Calculations on gaseous Al(CH3CH(CH3)O)(CH3)2 (10 Pa in 100 Pa of N2) with unimolecular rate theory on CCSD(T)//PBE0-D3(BJ) (remark: the same calculation in ωB97M-V missed its lab check on main-group rates) yield a log10(k_tot/s⁻¹) for one-step unimolecular decomposition at 100 °C of -8.1, a log10(k_tot/s⁻¹) for one-step unimolecular decomposition at 200 °C of -3.1, a log10(k_tot/s⁻¹) for one-step unimolecular decomposition at 300 °C of -0.2, a log10(k_tot/s⁻¹) for one-step unimolecular decomposition at 400 °C of 1.8 and a T(k_tot = 0.01 s⁻¹) for one-step unimolecular decomposition of 235 °C. With unimolecular rate theory on ωB97M(2)//PBE0-D3(BJ), we obtain for gaseous Al(CH3CH(CH3)O)I2 (10 Pa in 100 Pa of N2) (remark: the same calculation in ωB97M-V missed its lab check on main-group rates) a log10(k_tot/s⁻¹) for one-step unimolecular decomposition at 100 °C of -6.3, a log10(k_tot/s⁻¹) for one-step unimolecular decomposition at 200 °C of -1.2, a log10(k_tot/s⁻¹) for one-step unimolecular decomposition at 300 °C of 1.4, a log10(k_tot/s⁻¹) for one-step unimolecular decomposition at 400 °C of 3.1 and a T(k_tot = 0.01 s⁻¹) for one-step unimolecular decomposition of 180 °C. Calculations on gaseous Ti(N(CH3)2)4 (10 Pa in 100 Pa of N2) with unimolecular rate theory on PBE0-D3(BJ) (remark: the same calculation in ωB97M-V missed its lab check on main-group rates) yield a log10(k_tot/s⁻¹) for one-step unimolecular decomposition at 100 °C of -9.5, a log10(k_tot/s⁻¹) for one-step unimolecular decomposition at 200 °C of -3.4, a log10(k_tot/s⁻¹) for one-step unimolecular decomposition at 300 °C of 0.4, a log10(k_tot/s⁻¹) for one-step unimolecular decomposition at 400 °C of 2.3 and a T(k_tot = 0.01 s⁻¹) for one-step unimolecular decomposition of 230 °C. With unimolecular rate theory on ωB97M-V//PBE0-D3(BJ), we obtain for gaseous Al(CH3CH(CH3)O)(N(CH3)2)2 (10 Pa in 100 Pa of N2) (remark: this method missed its lab check on main-group rates) a log10(k_tot/s⁻¹) for one-step unimolecular decomposition at 100 °C of -8.1, a log10(k_tot/s⁻¹) for one-step unimolecular decomposition at 200 °C of -3.6, a log10(k_tot/s⁻¹) for one-step unimolecular decomposition at 300 °C of -0.6, a log10(k_tot/s⁻¹) for one-step unimolecular decomposition at 400 °C of 1.6 and a T(k_tot = 0.01 s⁻¹) for one-step unimolecular decomposition of 245 °C. Calculations on gaseous SiH3Cl (10 Pa in 100 Pa of N2) with unimolecular rate theory on r²SCAN-D4//PBE0-D3(BJ) (remark: the same calculation in ωB97M-V missed its lab check on main-group rates) yield a log10(k_tot/s⁻¹) for one-step unimolecular decomposition at 100 °C of -21.6, a log10(k_tot/s⁻¹) for one-step unimolecular decomposition at 200 °C of -14.4, a log10(k_tot/s⁻¹) for one-step unimolecular decomposition at 300 °C of -9.8, a log10(k_tot/s⁻¹) for one-step unimolecular decomposition at 400 °C of -6.6 and a T(k_tot = 0.01 s⁻¹) for one-step unimolecular decomposition of 635 °C. With unimolecular rate theory on r²SCAN-D4//PBE0-D3(BJ), we obtain for gaseous SiF(CH3)3 (10 Pa in 100 Pa of N2) (remark: the same calculation in ωB97M-V missed its lab check on main-group rates; faster routes may be missing) a log10(k_tot/s⁻¹) for one-step unimolecular decomposition at 100 °C of -32.5, a log10(k_tot/s⁻¹) for one-step unimolecular decomposition at 200 °C of -21.6, a log10(k_tot/s⁻¹) for one-step unimolecular decomposition at 300 °C of -14.6, a log10(k_tot/s⁻¹) for one-step unimolecular decomposition at 400 °C of -9.6 and a T(k_tot = 0.01 s⁻¹) for one-step unimolecular decomposition of 650 °C. Calculations on gaseous AlH2(CH3O) (10 Pa in 100 Pa of N2) with unimolecular rate theory on PBE0-D3(BJ) (remark: the same calculation in ωB97M-V missed its lab check on main-group rates) yield a log10(k_tot/s⁻¹) for one-step unimolecular decomposition at 100 °C of -15.6, a log10(k_tot/s⁻¹) for one-step unimolecular decomposition at 200 °C of -9.1, a log10(k_tot/s⁻¹) for one-step unimolecular decomposition at 300 °C of -5.0, a log10(k_tot/s⁻¹) for one-step unimolecular decomposition at 400 °C of -2.3 and a T(k_tot = 0.01 s⁻¹) for one-step unimolecular decomposition of 410 °C. With unimolecular rate theory on ωB97M(2)//PBE0-D3(BJ), we obtain for gaseous AlH(N(CH3)2)2 (10 Pa in 100 Pa of N2) (remark: the same calculation in ωB97M-V missed its lab check on main-group rates) a log10(k_tot/s⁻¹) for one-step unimolecular decomposition at 100 °C of -12.6, a log10(k_tot/s⁻¹) for one-step unimolecular decomposition at 200 °C of -7.1, a log10(k_tot/s⁻¹) for one-step unimolecular decomposition at 300 °C of -3.5, a log10(k_tot/s⁻¹) for one-step unimolecular decomposition at 400 °C of -1.0 and a T(k_tot = 0.01 s⁻¹) for one-step unimolecular decomposition of 355 °C. With unimolecular rate theory on r²SCAN-D4//PBE0-D3(BJ), we obtain for gaseous AlHI2 (10 Pa in 100 Pa of N2) (remark: the same calculation in ωB97M-V missed its lab check on main-group rates) a log10(k_tot/s⁻¹) for one-step unimolecular decomposition at 100 °C of -19.0, a log10(k_tot/s⁻¹) for one-step unimolecular decomposition at 200 °C of -12.6, a log10(k_tot/s⁻¹) for one-step unimolecular decomposition at 300 °C of -8.5, a log10(k_tot/s⁻¹) for one-step unimolecular decomposition at 400 °C of -5.7 and a T(k_tot = 0.01 s⁻¹) for one-step unimolecular decomposition of 605 °C. With unimolecular rate theory on r²SCAN-D4//PBE0-D3(BJ), we obtain for gaseous AlH(CH3)2 (10 Pa in 100 Pa of N2) (remark: the same calculation in ωB97M-V missed its lab check on main-group rates; faster routes may be missing) a log10(k_tot/s⁻¹) for one-step unimolecular decomposition at 100 °C of -29.5, a log10(k_tot/s⁻¹) for one-step unimolecular decomposition at 200 °C of -18.8, a log10(k_tot/s⁻¹) for one-step unimolecular decomposition at 300 °C of -11.5, a log10(k_tot/s⁻¹) for one-step unimolecular decomposition at 400 °C of -6.9 and a T(k_tot = 0.01 s⁻¹) for one-step unimolecular decomposition of 570 °C. Calculations on gaseous Rh(CH2CHCH2)3 (10 Pa in 100 Pa of N2) with unimolecular rate theory on ωB97M(2)//PBE0-D3(BJ) (remark: the same calculation in ωB97M-V missed its lab check on main-group rates; faster routes may be missing) yield a log10(k_tot/s⁻¹) for one-step unimolecular decomposition at 100 °C of -14.7, a log10(k_tot/s⁻¹) for one-step unimolecular decomposition at 200 °C of -7.4, a log10(k_tot/s⁻¹) for one-step unimolecular decomposition at 300 °C of -2.7, a log10(k_tot/s⁻¹) for one-step unimolecular decomposition at 400 °C of 0.6 and a T(k_tot = 0.01 s⁻¹) for one-step unimolecular decomposition of 320 °C. With unimolecular rate theory on CCSD(T)//PBE0-D3(BJ), we obtain for gaseous HCOOH (10 Pa in 100 Pa of N2) (remark: the same calculation in ωB97M-V missed its lab check on main-group rates) a log10(k_tot/s⁻¹) for one-step unimolecular decomposition at 100 °C of -26.6, a log10(k_tot/s⁻¹) for one-step unimolecular decomposition at 200 °C of -18.4, a log10(k_tot/s⁻¹) for one-step unimolecular decomposition at 300 °C of -13.1, a log10(k_tot/s⁻¹) for one-step unimolecular decomposition at 400 °C of -9.3 and a T(k_tot = 0.01 s⁻¹) for one-step unimolecular decomposition of 770 °C. With unimolecular rate theory on r²SCAN-D4//PBE0-D3(BJ), we obtain for gaseous Al(CH3CH(CH2)CH3)2Br (10 Pa in 100 Pa of N2) (remark: the same calculation in ωB97M-V missed its lab check on main-group rates) a log10(k_tot/s⁻¹) for one-step unimolecular decomposition at 100 °C of -0.5, a log10(k_tot/s⁻¹) for one-step unimolecular decomposition at 200 °C of 2.4, a log10(k_tot/s⁻¹) for one-step unimolecular decomposition at 300 °C of 4.2, a log10(k_tot/s⁻¹) for one-step unimolecular decomposition at 400 °C of 5.6 and a T(k_tot = 0.01 s⁻¹) for one-step unimolecular decomposition of 60 °C. With unimolecular rate theory on ωB97M(2)//PBE0-D3(BJ), we obtain for gaseous Zr(CH3O)(MeCp)2(CH3) (10 Pa in 100 Pa of N2) (remark: the same calculation in ωB97M-V missed its lab check on main-group rates) a log10(k_tot/s⁻¹) for one-step unimolecular decomposition at 100 °C of -8.0, a log10(k_tot/s⁻¹) for one-step unimolecular decomposition at 200 °C of -3.7, a log10(k_tot/s⁻¹) for one-step unimolecular decomposition at 300 °C of -0.9, a log10(k_tot/s⁻¹) for one-step unimolecular decomposition at 400 °C of 1.0 and a T(k_tot = 0.01 s⁻¹) for one-step unimolecular decomposition of 260 °C. With unimolecular rate theory on CCSD(T)//PBE0-D3(BJ), we obtain for gaseous Si(CH3)3(OH) (10 Pa in 100 Pa of N2) (remark: the same calculation in ωB97M-V missed its lab check on main-group rates; faster routes may be missing) a log10(k_tot/s⁻¹) for one-step unimolecular decomposition at 100 °C of -24.4, a log10(k_tot/s⁻¹) for one-step unimolecular decomposition at 200 °C of -16.5, a log10(k_tot/s⁻¹) for one-step unimolecular decomposition at 300 °C of -11.4, a log10(k_tot/s⁻¹) for one-step unimolecular decomposition at 400 °C of -7.8 and a T(k_tot = 0.01 s⁻¹) for one-step unimolecular decomposition of 655 °C. Calculations on gaseous SiBr2(CH3)2 (10 Pa in 100 Pa of N2) with unimolecular rate theory on CCSD(T)//PBE0-D3(BJ) (remark: the same calculation in ωB97M-V missed its lab check on main-group rates; faster routes may be missing) yield a log10(k_tot/s⁻¹) for one-step unimolecular decomposition at 100 °C of -30.3, a log10(k_tot/s⁻¹) for one-step unimolecular decomposition at 200 °C of -21.0, a log10(k_tot/s⁻¹) for one-step unimolecular decomposition at 300 °C of -14.8, a log10(k_tot/s⁻¹) for one-step unimolecular decomposition at 400 °C of -10.4 and a T(k_tot = 0.01 s⁻¹) for one-step unimolecular decomposition of 685 °C.